First-principles data

| Crystal | Symmetry | Method | Mean atomic volume [Å3/atom] |
|---|---|---|---|
| La$_3$Ag$_2$Ga$_7$ | R$\bar{3}$m | r2SCAN | 20.7 |
| Sc$_2$Ni$_3$Sn$_2$ | R3m | r2SCAN | 16.7 |